DFT results

orthorhombic Ag2 Ge1 Hg1 S2 Te2 [Fmm2] by DFT-LDA => formation energy -0.14 eV per atom
trigonal Ag1 F6 K1 Zr1 [P312] by r²SCAN => formation energy -3.19 eV per atom
rhombohedral Er2 Sb1 Se1 [R3̄m] by r²SCAN => formation energy -1.65 eV per atom
tetragonal Ag1 Ca1 Ge2 Pt1 [I4̄m2] by SevenNet-0 (machine-learned potential) => formation energy -0.53 eV per atom
Pb6SnS7 [R-3m] by HSE => formation energy -0.54 eV per atom
orthorhombic Al1 Ba1 Li2 S4 [I222] by r²SCAN => formation energy -1.51 eV per atom
InAlGa2Sb3As [Pm] by PET-OMat-S (machine-learned potential) => formation energy -0.13 eV per atom
trigonal Au1 Y3 Zn2 [P3̄m1] by PET-OMAD-S (machine-learned potential) => formation energy -0.53 eV per atom
tetragonal Al2 Ga2 La1 [I4/mmm] by HSE (remark: doubtful: it includes the strain energy of another functional's geometry) => formation energy -0.56 eV per atom
orthorhombic As4 In5 P1 [Imm2] by GGA-PBEsol => formation energy -0.19 eV per atom
tetragonal Mg3 O4 Zn1 [P4/nmm] by SOGGA => formation energy -2.39 eV per atom
tetragonal Au2 Sc1 Zn1 [P4/mmm] by HSE (remark: doubtful: it includes the strain energy of another functional's geometry) => formation energy -0.58 eV per atom